{"formula": "Hg2Zn3S2Te3", "sg": "R3m", "case": "-0.5% biaxial strain in the (10-10) plane", "xc": "Stillinger-Weber (force field)", "V/N [Å³/atom]": 26.5}